Simulation summary

crystal  symmetry  theory  mean in-plane plasma energy ħω_p [eV]
ZrCBr  C2/m  r2SCAN+rVV10  4.97